{"compound": "CoSc₄", "space_group": "P-1, triclinic", "method": "r²SCAN+rVV10", "DOS near E_F (about ±0.4 eV) [states/eV per atom]": 1.082}
{"compound": "NbTa₂N₃", "space_group": "Amm2, orthorhombic", "method": "r²SCAN", "DOS near E_F (about ±0.4 eV) [states/eV per atom]": 0.062}
{"compound": "Pt₉TiHf₂", "space_group": "P-3m1, trigonal", "system": "-2.25% isotropic strain within the (0001) plane", "method": "PBEsol", "DOS near E_F (about ±0.4 eV) [states/eV per atom]": 0.431, "elastic strain energy [meV/atom]": 27.34, "mean in-plane stress σ_∥ (positive = tensile) [GPa]": -13.25}
{"compound": "Cd₂Ca₂SiGe", "space_group": "Imma, orthorhombic", "method": "LDA", "remark": "doubtful", "DOS near E_F (about ±0.4 eV) [states/eV per atom]": 0.258}